Sn10In3Zn3Ni8 in R3m, No. 160 by r²SCAN => net magnetic moment μ 0.00 μ_B/atom
Th7Ni2O12 in P-3m1, No. 164 by r²SCAN => net magnetic moment μ 0.00 μ_B/atom
CdZr12MgC6Te4 in P-6, No. 174 by r²SCAN => net magnetic moment μ 0.00 μ_B/atom
stishovite (SiO2) by HSE06 => net magnetic moment μ 0.00 μ_B/atom
Al2InBO6 in Pnma, No. 62 by r²SCAN => net magnetic moment μ 0.00 μ_B/atom
RbTi4N5 in R-3m by r²SCAN => net magnetic moment μ 0.00 μ_B/atom
Sc2BaTeSe2S in Cmcm, No. 63 by r²SCAN => net magnetic moment μ 0.00 μ_B/atom
ReAsTeO7 in Pc, No. 7 by r2SCAN+rVV10 => net magnetic moment μ 0.00 μ_B/atom